First-principles data

Na4V2(PO4)3 (space group Cc) | r²SCAN+U | average Bader charge of Na 0.90 e | average Bader charge of V 1.85 e | average Bader charge of P 3.88 e | average Bader charge of O -1.58 e
BaScPd2Ga2 (space group P-3m1) | r2SCAN | Ba 5p orbital occupancy per atom 6.0 | barycentre of the filled part of the Ba 5p band referenced to the Fermi energy -13.77 eV | Sc 3d orbital occupancy per atom 1.7 | barycentre of the filled part of the Sc 3d band referenced to the Fermi energy -2.17 eV | Pd 4d orbital occupancy per atom 9.3 | barycentre of the filled part of the Pd 4d band referenced to the Fermi energy -3.32 eV
RbBeScTe3 (space group Cmcm) | r²SCAN+rVV10 | hole effective mass along a 0.15 m_e | hole mass parallel to the c-axis 0.95 m_e | m_h* (∥ b) 2.8 m_e
Sr2RhAg2 (space group C2/m) | r2SCAN | formation energy from the elements -0.20 eV per atom
C11H12N2O3S (space group P-1) | r²SCAN+rVV10 | electric field gradient (EFG) V_zz at sulfur nuclei 20.8 ×10²¹ V/m² | EFG asymmetry parameter η at the S site 0.70 | S quadrupolar coupling magnitude 34.9 MHz | highest nuclear quadrupole resonance frequency of sulfur 18.8 MHz
Pb3S2Cl2 (space group C2/m) | r²SCAN shifted to the HSE06 gap + spin-orbit coupling | refractive index at 589 nm in a direction 15° from the a axis 2.53 | index of refraction along b at a wavelength of 589 nm 2.74 | principal refractive index at 589 nm (axis inclined 33° to c) 3.26
Ni2IrSb (space group P4/mmm) | r2SCAN | average Bader charge of Ni 0.07 e | average Bader charge of Ir -0.77 e | average Bader charge of Sb 0.64 e
Sr2PdAuN (space group P4/mmm) | r2SCAN | average interband ε₂ between 800 and 2500 nm 11